Calculated properties

formula; space group; system; functional; remark; vacuum work function [eV]
MnPd2Ga; -; (100) film, about 8 Å thick ({110} on the underlying tetragonal axes); DFT (r2SCAN); -; 4.4
InSb₂S₄F; -; magnesium substitutional on antimony (5-fold site) in a sheet, site fraction 1/8; DFT (LDA); doubtful; 5.8
Al₅Se₈; -; film, in (001) orientation,, thickness: approx. 10 Å; TM; -; 5.7
MnB; Cmcm; (100) surface, 7.3 Å film; DFT (r2SCAN); -; 4.1
Cu₂Sb₂S₅; -; two-dimensional structure; DFT-PBEsol; -; 5.8
FePd₆Zn₅(100) slab; C2/m, #12; slab thickness = 6.5 Å; hybrid DFT (HSE06); -; 4.6
La₂ScZn(110) slab; P4mm, #99; slab thickness = 7.5 Å; hybrid DFT (HSE06); -; 3.0
TiTa; P4/nmm; (001) surface, 6.4 Å film; DFT (r2SCAN); -; 3.3
MgY3Ir2RhZn2; Amm2; (010) surface, 18.5 Å film; optB88-vdW; -; 3.3
CaNiGe(100) slab; P4/nmm, #129; slab thickness = 8.3 Å; HISS; -; 3.3
BaMn2Bi2; I4/mmm; (100) surface, 9.1 Å film; hybrid DFT (HSE06); not the ground state; 3.6
Y₃MnAl₃Si₂(101̄0) slab; P6̄2m, #189; slab thickness = 5.9 Å; PBEsol+SOC; not the ground state; 3.3
TiAuAl(110) slab; I4mm, #107; slab thickness = 10.4 Å; rVV10+SOC; -; 4.5
Hf₅TaFe₄(110) slab; P4/mmm, #123; slab thickness = 6.6 Å; DFT-PBEsol; -; 4.3
YbNiAl(101̄0) slab; P6̄2m, #189; slab thickness = 17.1 Å; DFT (r2SCAN); -; 2.9
Rh₅Ni₄(101) slab; I4/mmm, #139; slab thickness = 9.9 Å; DFT-PBEsol; -; 5.0